Calculations on the band of the C-C stretch of CH bonded to C and Si (one mode per cell) at the reacting site after the step C2H2(g) → C2H2* (at the two atoms of one dimer (bare Si and bare Si)) on (2×1) Si(001) with H termination everywhere else (2.4 nm² cell) with rev-vdW-DF2 (remark: the product may have lower forms) yield a harmonic vibrational frequency of 1450 1/cm.